{"formula": "ZnSr2S2F2", "sg": "P-4m2, No. 115", "xc": "RS-DDH", "calculated Eg [eV]": 4.5}
{"formula": "Al9RhMo2", "sg": "P312, No. 149", "xc": "PET-MAD-S 1.6 (machine-learned potential)", "atomic volume [Å3/atom]": 15}